Simulation summary

Fe6BP2 [P-62m] (ferromagnetically ordered) was studied in AM05, where its total magnetic moment per atom equals 1.26 μB per atom.
Within DFT (PBEsol), Y2ScNi9 [R-3m] is found to have a cell volume per atom of 13.5 Å3/atom.
Within HSE06 hybrid DFT, MgCd2Hg2Se5 [Imm2] is found to have a calculated VBM–CBM gap of 1.00 eV.
Within r2SCAN+rVV10, MnIrPt6 [I4/mmm] (+2.4% (001) biaxial strain) is found to have a D(E) averaged from about 0.4 eV below to about 0.4 eV above EF of 1.004 states/eV per atom and a highest spin moment of any atom of 4.286 Bohr magnetons.